Computed values

InS [Pnnm] | PBEsol+D3(BJ) | computed largest energy gap near the Fermi level 1.343 eV | computed occupied-unoccupied gap 1.343 eV; vs lab value: band gap = 1.9 eV (orthorhombic)
InAl5P6 [C222], neutral point defect Va_P (next to 4 Al), supercell of 24 atoms | HSE03 (remark: doubtful: the moment doesn't fit the electron count, so bands are partly filled on this k-mesh) | computed largest energy gap near the Fermi level 0.924 eV | computed occupied-unoccupied gap 0.000 eV | cell spin magnetic moment 0.746 μ_B | max. atomic spin moment m_s 0.056 μ_B
Cd3HgS3Te [Pmm2], point defect Cl_S (site 2 of 3), dopant: Cl, 16.7% | r2SCAN | computed largest energy gap near the Fermi level 0.296 eV | computed occupied-unoccupied gap 0.000 eV
Si2C3 [Cm], point defect F_C (site 6 of 6), on 1 of 30 sublattice sites | HSE06 | computed largest energy gap near the Fermi level 1.027 eV | computed occupied-unoccupied gap 1.027 eV | cell spin magnetic moment 1 μ_B | max. atomic spin moment m_s 0.376 μ_B